| formula | case | theory | remark | vertical offset Δz from the highest non-H atom of the pre-adsorption surface [angstrom] |
|---|---|---|---|---|
| clean (10-10)-oriented AlN surface | Cl atom (in Cl3Si; bonded to Si; Cl-Si 2.02 Å; one of 2 alike) of the adsorbed product of the step Si2Cl6 → SiCl3* + SiCl3* (SiCl3 = trichlorosilyl), θ = 1.08 nm⁻² | r2SCAN+rVV10 | the product may have lower forms | 2.9 |
| adsorbate-free Co(0001) | Cl atom (in Cl4W; bonded to W, and to 2 Co of the surface; Cl-W 2.40 Å, Cl-surface Co 2.53 to 2.61 Å) of reacted WCl6 (split into Cl4W (on Co) and 2 × Cl (on Co)), θ = 1.19 nm⁻² | r2SCAN+rVV10 | other products may be lower | 2.3 |
| clean (001)-oriented C54 TiSi2 surface | Mo atom (in Cl3Mo; bonded to 3 Cl, and to 2 Si and 2 Ti of the surface) of reacted MoCl5 (split into Cl3Mo (on Si and Ti) and 2 × Cl (on Ti)), θ = 0.64 nm⁻² | r2SCAN+rVV10 | the thin slab distorts; the surface is metastable, as it has a lower form; may be in another magnetic state; other products may be lower | 2.0 |
| uncovered, distorted (100) face of TaN in its cubic phase | N atom (bonded to 2 C and Zr, and to Ta of the surface; N-C 1.47 Å, N-Zr 2.19 Å, N-surface Ta 2.31 Å) of intact adsorbed ZrCp(NMe2)3, θ = 0.65 nm⁻² | r2SCAN+rVV10 | the thin slab distorts; the surface is metastable, as it has a lower form | 1.7 |
| GaN(10-10) fully covered with Ga-NH2 and N-H groups (one NH2 per top Ga, one H per top N) | Cl atom (bonded to Mo; Cl-Mo 2.32 Å) of intact adsorbed MoO2Cl2, θ = 1.01 nm⁻² | r2SCAN+rVV10 | - | 3.0 |
| (OH + H)/Si0.5Ge0.5(100) (Si–OH and Ge–H on each dimer, alternate sides of the row) | F atom (in C4F6; bonded to C; F-C 1.31 Å; one of 3 alike) of reacted hexafluorobutadiene (inserted into a surface Ge-Si bond), θ = 0.82 nm⁻² | r2SCAN+rVV10 | one random arrangement of the alloy; other products may be lower | 3.5 |
| hydroxylated (-111) surface of monoclinic ZrO2 with 4.5 bridging OH groups per nm² | N atom (in C16H41HfN4; bonded to 2 C and Hf; N-C 1.45 to 1.46 Å, N-Hf 2.06 Å; one of 2 alike) of reacted Hf(NEt2)4 (turned into C16H41HfN4 (with H from the slab, on O)), θ = 0.56 nm⁻² | r2SCAN+rVV10 | other products may be lower | 2.8 |
| bare, unpassivated (001) surface of the monoclinic polymorph of HfO2 | F atom (in C4F4; bonded to C; F-C 1.30 Å) of reacted hexafluorobutadiene (split into C4F4 (on Hf and O) and 2 × F (on Hf)), θ = 0.95 nm⁻² | r2SCAN+rVV10 | the surface is metastable, as it has a lower form; other products may be lower | 2.1 |
| OH-terminated amorphous InGaZnO4 (6.9 OH nm⁻²) | C atom (in C2H6GaO; bonded to 3 H and C) of the adsorbed product of the step O-GaEt2* + H2O → O-GaEt(OH)* + C2H6 (earlier: GaEt3 binds at O-H and loses Et as C2H6), θ = 0.86 nm⁻² | r2SCAN+rVV10 | one small patch, and a learned potential made the glass; the surface is metastable, as it has a lower form; the product may have lower forms | 3.2 |